Ir replacing Si (IrSi) in alpha-quartz SiO2 [P3221] (charge 0, spin 3/2, about C1 symmetry, nucleus: Ir with 4 O at 1.84 to 1.86 Å, part of the defect and with the most spin) was studied in PBEsol on HSE06 geometries, where its net spin on the atom (in its Voronoi cell) equals 1.729 electrons.

Within scalar-relativistic CCSD(T), a neutral Zn atom interacting with a neutral Ir atom in vacuum (lowest electronic state found, head-on collision, vs. center-of-mass energy) (remark: not checked against measurements; lacks spin-orbit coupling, which matters here; less sure, as one determinant describes the pair poorly) is found to have a distance of closest approach (at 1 eV) of 1.956 Å, a distance of closest approach (at 3 eV) of 1.802 Å, a distance of closest approach (at 10 eV) of 1.607 Å and a distance of closest approach (at 30 eV) of 1.376 Å.